gas-phase formation of IrH4F2 and SiH3F from IrH3F3 and SiH4 via ligand exchange by ωB97X-D3(BJ) (remark: a species has a lower, rearranged form; a species is a high-lying quartet, not what would really form) → transition-state entropy at 298 K and 1 bar (relative to the separated reactants, quartet path, step 1 of 2) -135.0 J/(mol K), zero-point contribution to the transition-state enthalpy (relative to the separated reactants, quartet path, step 1 of 2) -3.2 kJ/mol